Calculated properties

An As monovacancy complexed with a Zn-for-Ga substitution in ZB GaAs (charge +1, spin 1/2, about Cs symmetry, nucleus: As with 4 Ga at 2.45 to 2.47 Å, 2.46 Å from the atom with the most spin, mean of 2 alike) was studied in DD-PBE0 on HSE06 geometries (remark: this charge is never the stable one; the isotropic part lacks core polarization), where its ⁷⁵As isotropic hyperfine coupling constant a_iso equals 21.2 MHz and its axial component T of the As-75 hyperfine tensor (A∥ = a_iso + 2T) equals 12.3 MHz.